Simulation summary

## Ta2Pd4Pt in C2/m
r2SCAN meta-GGA results
mean interband ε2 from 800 to 2500 nm: 25

## Y4SbAs2Se in P2/m
r2SCAN+rVV10 results
volume: 25.5 Å³/atom

## Cs2SrCu2Cl6 in C2/m
r2SCAN + spin-orbit coupling results
r2SCAN gap with the coupling: 2.84 eV

## LiY3GeS7 in P63
r2SCAN meta-GGA results
distance to the next valence band: 0.00 eV

## CsAt in Pm-3m
HSE06 hybrid DFT results
theoretical least direct gap: 3.99 eV
theoretical band gap with spin-orbit coupling: 3.07 eV
theoretical least direct gap with spin-orbit coupling: 3.07 eV

## Y3Ir8Cu in R3m
r2SCAN meta-GGA results
electrons per atom (filled shells, Y 4d): 2.1
band centre from the Fermi level (filled shells, Y 4d): -2.98 eV
electrons per atom (filled shells, Ir 5d): 8.0
band centre from the Fermi level (filled shells, Ir 5d): -3.01 eV
electrons per atom (filled shells, Cu 3d): 9.8
band centre from the Fermi level (filled shells, Cu 3d): -2.27 eV

## Sc6Ir5Sn in Immm
r2SCAN meta-GGA results
mean Bader basin volume (Sc): 9.9 Å³
mean Bader basin volume (Ir): 25.3 Å³
mean Bader basin volume (Sn): 23.7 Å³

## Ti4AuZn5 in C2/m
r2SCAN meta-GGA results
electrons per atom (filled shells, Ti 3d): 3.2
band centre from the Fermi level (filled shells, Ti 3d): -1.45 eV
electrons per atom (filled shells, Au 5d): 9.6
band centre from the Fermi level (filled shells, Au 5d): -5.24 eV
electrons per atom (filled shells, Zn 3d): 9.9
band centre from the Fermi level (filled shells, Zn 3d): -7.33 eV

## C4H18B12 in C2/c
r2SCAN+rVV10 results
mean Bader charge (C): -0.93 e
mean Bader charge (H): -0.38 e
mean Bader charge (B): 0.88 e

## C4HN5 in P21/c
r2SCAN+rVV10 results
bulk over shear modulus: 1.96
longitudinal sound speed: 4.13 km/s
transverse sound speed: 2.28 km/s
mean sound speed: 2.54 km/s
Debye temperature: 330 K
minimum lattice thermal conductivity: 0.92 W/(m K)

## Hf2Ni3PdAl2 in P-4m2
r2SCAN meta-GGA results
electrons per atom (filled shells, Hf 5d): 3.1
band centre from the Fermi level (filled shells, Hf 5d): -3.09 eV
electrons per atom (filled shells, Ni 3d): 8.9
band centre from the Fermi level (filled shells, Ni 3d): -2.21 eV
electrons per atom (filled shells, Pd 4d): 9.2
band centre from the Fermi level (filled shells, Pd 4d): -4.30 eV

## ScTi3Co2 in Pmc21
r2SCAN meta-GGA results
nearest neighbours (Ti–Co): 2.40 Å
nearest neighbours (Sc–Co): 2.64 Å